Computed values

PW91 gives rock-salt InAs (space group Fm-3m) an elastic modulus C44 of 16.09 GPa, a Poisson's ratio (Voigt–Reuss–Hill average) of 0.313, a longitudinal sound velocity vl (polycrystalline) of 3.845 km/s, a transverse elastic wave velocity in the polycrystal of 2.006 km/s and a θD from elastic constants of 231.5 K. When InAs (F-43m) is measured, the Poisson's ratio is 0.28 (polycrystal), the longitudinal speed of sound is 4.2 km/s and the transverse speed of sound is 2.35 km/s. When InAs (sphalerite, F-43m) is measured, the Debye temperature is 249 K (0 K).
PET-OMat-S (machine-learned potential) predicts that LiBeBi (space group P4/nmm) has an elastic modulus C44 of 13.55 GPa, a Poisson's ratio (Voigt–Reuss–Hill average) of 0.306, a longitudinal sound velocity vl (polycrystalline) of 2.933 km/s, a transverse elastic wave velocity in the polycrystal of 1.551 km/s and a θD from elastic constants of 193.3 K.